{"compound": "NaLiPdF6", "space_group": "P4_2nm, No. 102", "method": "r²SCAN", "non-SOC r2SCAN band gap [eV]": 2.55}
{"compound": "LaSbS3", "space_group": "P21/c", "method": "r²SCAN", "non-SOC r2SCAN band gap [eV]": 1.84}
{"compound": "K2SbF5", "space_group": "P2_1/c, No. 14", "method": "r²SCAN", "non-SOC r2SCAN band gap [eV]": 5.17}
{"compound": "YbSnI4", "space_group": "P2/m, No. 10", "method": "r²SCAN", "non-SOC r2SCAN band gap [eV]": 0.58}
{"compound": "Ca3Co2H12", "space_group": "P-3m1, No. 164", "method": "r²SCAN", "non-SOC r2SCAN band gap [eV]": 2.65}
{"compound": "K2SnF6", "space_group": "P-3m1, No. 164", "method": "r²SCAN", "non-SOC r2SCAN band gap [eV]": 6.43}
{"compound": "Cs3NaZn2H8", "space_group": "P-3m1, No. 164", "method": "r²SCAN", "non-SOC r2SCAN band gap [eV]": 4.17}
{"compound": "Rb2GeOSe2", "space_group": "P-1", "method": "r²SCAN", "non-SOC r2SCAN band gap [eV]": 2.73}
{"compound": "C20H14F2N2", "space_group": "P2_1/c, No. 14", "method": "r²SCAN", "non-SOC r2SCAN band gap [eV]": 1.88}
{"compound": "RbK2LiH4", "space_group": "Cmcm, No. 63", "method": "r²SCAN", "non-SOC r2SCAN band gap [eV]": 3.77}
{"compound": "CsCuS", "space_group": "Cmcm, No. 63", "method": "r²SCAN", "non-SOC r2SCAN band gap [eV]": 1.73}
{"compound": "NbOF3", "space_group": "Aem2, No. 39", "method": "r²SCAN", "non-SOC r2SCAN band gap [eV]": 3.37}